Simulation summary

When rhombohedral LiMgP (R-3m) is calculated with SCAN+rVV10, the m_e* is 0.32 m_0.
When cubic AlAu2Ce (Fm-3m) (using the CeAu2In cell parameters) is calculated with PBEsol (remark: doubtful: the average over energy may be far from the value at the Fermi level itself, and can even change the other way), the density of states N(E) averaged over approximately E_F ± 0.2 eV is 1.844 states/eV per atom.
We ran r²SCAN on orthorhombic NbPt2 (Immm) (sheared by +4.5% between the [100] and [001] axes) (remark: without LO-TO splitting) and found that its highest phonon wavenumber at q = 0 (without LO–TO splitting) is 195 cm^-1.
When tetragonal Cd2HgMgSe4 (I-42m) (under biaxial strain of +2.4% in the (001) plane, other dimensions fixed) is calculated with HSE06, the frequency of the lowest Γ-point optical mode (negative values denote imaginary frequencies) is 40.92 cm^-1.